Simulation summary

amorphous Ta2O5 with 4.7 OH per nm², tricarbonyl(trimethylenemethane)ruthenium adsorbed on a full inhibitor layer of bis(dimethylamino)dimethylsilane (bound by SiMe2(NMe2)2 + H* → SiC4H12N* + C2H7N; 3.1 per nm²), less one molecule per cell,, 1.27 nm² cell by r2SCAN+rVV10 (remark: one patch of a glass that a learned potential made; the slab has a lower form) -> shortest C–H distance between the molecule and an inhibitor (C in the molecule, H in the inhibitor) 2.59 angstrom, precursor Ru height relative to the top of the undisturbed layer (highest heavy atom) -0.5 angstrom, adsorbate net charge from Bader analysis -0.02 e